DFT results

Compound	Space group	Method	Result
tetragonal Ca2Ni4Sn3Ge	#115	DFT (r2SCAN)	density 6.55 g/cc
monoclinic Na2UTe2O10	#12	DFT (r2SCAN)	Pugh's ratio B/G 1.63; vl 4.24 km s⁻¹; transverse wave speed cT 2.46 km s⁻¹; average sound speed v_avg 2.73 km s⁻¹; ΘD 338 K; κ_min 0.88 W m⁻¹ K⁻¹
monoclinic Sr2Au2Zn3	#12	DFT (r2SCAN)	shortest Au–Zn bond length 2.68 Å; shortest Sr–Au bond length 3.19 Å
Ni7Sn2GeAs2	I4/mmm	DFT (r2SCAN)	width of the energy range where the principal components of Re ε differ in sign 0.00 eV; mean imaginary dielectric constant ε₂ due to interband transitions at wavelengths of 800 to 2500 nm 54